Q: What does RPBE give for a near-interface Si DB (back bonds to 2 Si + 1 O) in HfO2/SiO2/Si(001) model 2 (0.5 Å into the Si from interface 1, the upper (001) face of Si against SiO2, total charge 0, reaction: Si• + HF → Si-F + H) (remark: one path at one site in one model; the released atom ends up bonded, not free; not checked against measurements)?
A: The saddle-point energy relative to the neutral dangling bond and HF at infinite separation is 0.86 eV and the final-state energy on the reaction path, measured from the unreacted neutral dangling bond and isolated HF is -1.80 eV.

Task: estimate the LC-ωPBE result for a Si dangling bond (backed by three C) near the interface of SiO2 on 4H-SiC(1-100) (0.2 Å into the 4H-SiC from interface 1, total charge 0, reaction: Si• + HF → Si-F + H) (remark: one path at one site in one model; the released atom ends up bonded, not free; a higher saddle may be missing; not checked against measurements).
Answer: saddle-point energy relative to the neutral dangling bond and HF at infinite separation 0.82 eV